Computed values

Cd-alloyed rock-salt MgO containing 2 Cd in place of Mg per 16 formula units, one quasi-random cell, stress-free, space group Fmmm, pseudocubic axes a ≤ b ≤ c by PBEsol (remark: the same calculation in r2SCAN+rVV10 missed its lab check) -> frequency of the soft mode polarized along a 299 cm-1, frequency of the soft mode polarized along b 299 cm-1, soft-mode frequency ωs in the c direction 290 cm-1, ratio of the soft-mode dielectric strength to the ionic permittivity along a 0.19, fractional soft-mode contribution to ε_ion along b 0.19, c-axis soft-mode contribution normalized to the c-axis ionic dielectric constant 0.18
perovskite-phase LaLuO3, biaxially strained (110) film, ε = +2%, Pnma structure, pseudocubic axes apc ≤ bpc by PBEsol (remark: the same calculation in r2SCAN+rVV10 missed its lab check; r2SCAN+rVV10 missed a lab check of how strain shifts anatase's soft mode) -> frequency of the soft mode polarized along a 128 cm-1, frequency of the soft mode polarized along b 128 cm-1, soft-mode frequency ωs in the c direction 86 cm-1, ratio of the soft-mode dielectric strength to the ionic permittivity along a 0.21, fractional soft-mode contribution to ε_ion along b 0.21, c-axis soft-mode contribution normalized to the c-axis ionic dielectric constant 0.37
Ruddlesden-Popper Sr5Ti4O13 with 2 K for Sr and 2 Ta for Ti in 2 formula units, lowest arrangement found, stress-free, space group C2, the ideal Ruddlesden-Popper cell's axes a ≤ b by LDA (remark: the same calculation in r2SCAN+rVV10 missed its lab check; the cell is polar, so this may be a frozen ferroelectric's response) -> frequency of the soft mode polarized along a 94 cm-1, frequency of the soft mode polarized along b 94 cm-1, soft-mode frequency ωs in the c direction 113 cm-1, ratio of the soft-mode dielectric strength to the ionic permittivity along a 0.11, fractional soft-mode contribution to ε_ion along b 0.16, c-axis soft-mode contribution normalized to the c-axis ionic dielectric constant 0.13
coherent, periodic (110) multilayer of perovskite-phase BaTiO3 and CaTiO3, 1 and 1 cation planes in turn, stress-free, space group Amm2, pseudocubic axes a ≤ b by PBEsol (remark: the same calculation in r2SCAN+rVV10 missed its lab check; functionals give different forms of the perovskite cell; the cell is polar, so this may be a frozen ferroelectric's response) -> frequency of the soft mode polarized along a 210 cm-1, frequency of the soft mode polarized along b 194 cm-1, soft-mode frequency ωs in the c direction 157 cm-1, ratio of the soft-mode dielectric strength to the ionic permittivity along a 0.35, fractional soft-mode contribution to ε_ion along b 0.57, c-axis soft-mode contribution normalized to the c-axis ionic dielectric constant 0.10
K/Ta co-doped perovskite BaTiO3 (4 K_Ba + 4 Ta_Ti per 8 f.u.), unstressed Cc phase, one quasi-random configuration, a ≤ b ≤ c in the pseudocubic frame by PBEsol (remark: the same calculation in r2SCAN+rVV10 missed its lab check; the cell is polar, so this may be a frozen ferroelectric's response) -> frequency of the soft mode polarized along a 74 cm-1, frequency of the soft mode polarized along b 131 cm-1, soft-mode frequency ωs in the c direction 131 cm-1, ratio of the soft-mode dielectric strength to the ionic permittivity along a 0.15, fractional soft-mode contribution to ε_ion along b 0.14, c-axis soft-mode contribution normalized to the c-axis ionic dielectric constant 0.14
anatase cell of 16 TiO2 units with 1 Er and 1 Ta occupying Ti positions, space group P1, fully optimized lattice, most stable atomic arrangement found, axes referred to ideal anatase with a ≤ b by r2SCAN+rVV10 (remark: this method missed its lab check; the cell is polar, so this may be a frozen ferroelectric's response) -> frequency of the soft mode polarized along a 233 cm-1, frequency of the soft mode polarized along b 233 cm-1, soft-mode frequency ωs in the c direction 317 cm-1, ratio of the soft-mode dielectric strength to the ionic permittivity along a 0.31, fractional soft-mode contribution to ε_ion along b 0.25, c-axis soft-mode contribution normalized to the c-axis ionic dielectric constant 0.24
anatase-phase TiO2 with vanadium substituting for 4 of the titanium atoms and 1 titanium vacancy in 16 formula units, space group C2, fully optimized lattice, most stable atomic arrangement found, axes referred to ideal anatase with a ≤ b by r2SCAN+rVV10 (remark: this method missed its lab check; the cell is polar, so this may be a frozen ferroelectric's response) -> frequency of the soft mode polarized along a 46 cm-1, frequency of the soft mode polarized along b 46 cm-1, soft-mode frequency ωs in the c direction 46 cm-1, ratio of the soft-mode dielectric strength to the ionic permittivity along a 0.22, fractional soft-mode contribution to ε_ion along b 0.22, c-axis soft-mode contribution normalized to the c-axis ionic dielectric constant 0.10
16-formula-unit anatase TiO2 cell containing 1 Lu_Ti and 1 F_O, zero-stress geometry in Pm, lowest-energy atomic arrangement found, directions of the perfect anatase cell, taking a ≤ b by r2SCAN+rVV10 (remark: this method missed its lab check; functionals disagree on whether it's polar; the cell is polar, so this may be a frozen ferroelectric's response) -> frequency of the soft mode polarized along a 247 cm-1, frequency of the soft mode polarized along b 42 cm-1, soft-mode frequency ωs in the c direction 315 cm-1, ratio of the soft-mode dielectric strength to the ionic permittivity along a 0.60, fractional soft-mode contribution to ε_ion along b 0.33, c-axis soft-mode contribution normalized to the c-axis ionic dielectric constant 0.38
anatase cell of 16 TiO2 units with 1 Ga and 1 V occupying Ti positions, space group P1, fully optimized lattice, most stable atomic arrangement found, axes referred to ideal anatase with a ≤ b by r2SCAN+rVV10 (remark: this method missed its lab check; the cell is polar, so this may be a frozen ferroelectric's response) -> frequency of the soft mode polarized along a 258 cm-1, frequency of the soft mode polarized along b 264 cm-1, soft-mode frequency ωs in the c direction 333 cm-1, ratio of the soft-mode dielectric strength to the ionic permittivity along a 0.49, fractional soft-mode contribution to ε_ion along b 0.39, c-axis soft-mode contribution normalized to the c-axis ionic dielectric constant 0.15
perovskite (SrZrO3)_8 cell with Gd occupying 2 of the Sr positions and 1 more left vacant, lowest-energy configuration found, zero stress, space group Pm, pseudocubic axes with a ≤ b ≤ c by LDA (remark: the same calculation in r2SCAN+rVV10 missed its lab check) -> frequency of the soft mode polarized along a 88 cm-1, frequency of the soft mode polarized along b 231 cm-1, soft-mode frequency ωs in the c direction 206 cm-1, ratio of the soft-mode dielectric strength to the ionic permittivity along a 0.20, fractional soft-mode contribution to ε_ion along b 0.12, c-axis soft-mode contribution normalized to the c-axis ionic dielectric constant 0.10
coherent, periodic (111) multilayer of perovskite-phase BaTiO3 and BaZrO3, 1 and 1 cation planes in turn, stress-free, space group Fm-3m, pseudocubic axes a ≤ b ≤ c by r2SCAN+rVV10 (remark: this method missed its lab check) -> frequency of the soft mode polarized along a 138 cm-1, frequency of the soft mode polarized along b 138 cm-1, soft-mode frequency ωs in the c direction 138 cm-1, ratio of the soft-mode dielectric strength to the ionic permittivity along a 0.79, fractional soft-mode contribution to ε_ion along b 0.79, c-axis soft-mode contribution normalized to the c-axis ionic dielectric constant 0.79
perovskite SrZrO3 with 1 Sr replaced by Na and 1 O by F in a supercell of 8 formula units, lowest-energy configuration found, zero stress, space group Pm, pseudocubic axes with a ≤ b ≤ c by LDA (remark: the same calculation in r2SCAN+rVV10 missed its lab check; the cell is polar, so this may be a frozen ferroelectric's response) -> frequency of the soft mode polarized along a 84 cm-1, frequency of the soft mode polarized along b 226 cm-1, soft-mode frequency ωs in the c direction 142 cm-1, ratio of the soft-mode dielectric strength to the ionic permittivity along a 0.11, fractional soft-mode contribution to ε_ion along b 0.13, c-axis soft-mode contribution normalized to the c-axis ionic dielectric constant 0.11
perovskite SrZrO3 with 1 Zr replaced by Zn and 2 Sr by La in a supercell of 8 formula units, most favorable arrangement found, cell and ions relaxed, space group P1, referred to pseudo-cubic axes a ≤ b ≤ c by LDA (remark: the same calculation in r2SCAN+rVV10 missed its lab check; the cell is polar, so this may be a frozen ferroelectric's response) -> frequency of the soft mode polarized along a 230 cm-1, frequency of the soft mode polarized along b 232 cm-1, soft-mode frequency ωs in the c direction 209 cm-1, ratio of the soft-mode dielectric strength to the ionic permittivity along a 0.11, fractional soft-mode contribution to ε_ion along b 0.07, c-axis soft-mode contribution normalized to the c-axis ionic dielectric constant 0.09
a (110) superlattice of rock-salt MgO and ZnO, 3 and 1 cation planes in turn, stress-free, space group Pmmm, pseudocubic axes a ≤ b by r2SCAN+rVV10 (remark: this method missed its lab check) -> frequency of the soft mode polarized along a 157 cm-1, frequency of the soft mode polarized along b 157 cm-1, soft-mode frequency ωs in the c direction 210 cm-1, ratio of the soft-mode dielectric strength to the ionic permittivity along a 0.12, fractional soft-mode contribution to ε_ion along b 0.12, c-axis soft-mode contribution normalized to the c-axis ionic dielectric constant 0.11
RP Sr3Zr2O7, (001) thin film under 0% biaxial strain, SG Cmc2_1, ideal Ruddlesden-Popper axes a ≤ b by PBEsol (remark: the same calculation in r2SCAN+rVV10 missed its lab check; r2SCAN+rVV10 missed a lab check of how strain shifts anatase's soft mode) -> frequency of the soft mode polarized along a 94 cm-1, frequency of the soft mode polarized along b 94 cm-1, ratio of the soft-mode dielectric strength to the ionic permittivity along a 0.14, fractional soft-mode contribution to ε_ion along b 0.14, c-axis soft-mode contribution normalized to the c-axis ionic dielectric constant 0.24
coherent, periodic (110) multilayer of perovskite-phase SrTiO3 and SrHfO3, stress-free P21 phase, 3 cation planes alternating with 1, pseudocubic frame with a ≤ b by LDA (remark: the same calculation in r2SCAN+rVV10 missed its lab check; the cell is polar, so this may be a frozen ferroelectric's response; omits the quantum motion that keeps real SrTiO3 non-polar) -> frequency of the soft mode polarized along a 133 cm-1, frequency of the soft mode polarized along b 133 cm-1, soft-mode frequency ωs in the c direction 129 cm-1, ratio of the soft-mode dielectric strength to the ionic permittivity along a 0.48, fractional soft-mode contribution to ε_ion along b 0.14, c-axis soft-mode contribution normalized to the c-axis ionic dielectric constant 0.13